First-principles data

1. NiAs-type magnesium monosulfide: DD-r²SCANH difference between the lowest direct and fundamental band gaps (E_dir − Eg) in DD-r2SCANH 0.36 eV
2. tetragonal LiBTe2 (I-42d): DD-r²SCANH with spin-orbit coupling difference between the lowest direct and fundamental band gaps (E_dir − Eg) in DD-r2SCANH 0.00 eV
3. ScAlO3 (R3c): DD-r²SCANH difference between the lowest direct and fundamental band gaps (E_dir − Eg) in DD-r2SCANH 0.16 eV
4. orthorhombic NaMoO2(BrO4) (P2_12_12): DD-r²SCANH with spin-orbit coupling difference between the lowest direct and fundamental band gaps (E_dir − Eg) in DD-r2SCANH 0.10 eV
5. rutile-type zirconium oxide: DD-r²SCANH with spin-orbit coupling difference between the lowest direct and fundamental band gaps (E_dir − Eg) in DD-r2SCANH 0.00 eV
6. orthorhombic Lu2IBr5 (Fdd2): DD-r²SCANH with spin-orbit coupling difference between the lowest direct and fundamental band gaps (E_dir − Eg) in DD-r2SCANH 0.00 eV
7. orthorhombic CaV4O11 (Cmcm): DD-r²SCANH difference between the lowest direct and fundamental band gaps (E_dir − Eg) in DD-r2SCANH 0.03 eV
8. rhombohedral KVMoO6 (R3m): DD-r²SCANH with spin-orbit coupling difference between the lowest direct and fundamental band gaps (E_dir − Eg) in DD-r2SCANH 0.18 eV
9. pyrochlore Y2Ge2O7 (Fd-3m): DD-r²SCANH with spin-orbit coupling difference between the lowest direct and fundamental band gaps (E_dir − Eg) in DD-r2SCANH 0.09 eV
10. triclinic BaTiO(BO3)F (P1): DD-r²SCANH with spin-orbit coupling difference between the lowest direct and fundamental band gaps (E_dir − Eg) in DD-r2SCANH 0.23 eV
11. tetragonal hafnium dioxide (HfO2) (P4_2/nmc): DD-r²SCANH with spin-orbit coupling difference between the lowest direct and fundamental band gaps (E_dir − Eg) in DD-r2SCANH 0.07 eV
12. RbSnBi (I-42d): DD-r²SCANH with spin-orbit coupling difference between the lowest direct and fundamental band gaps (E_dir − Eg) in DD-r2SCANH 0.03 eV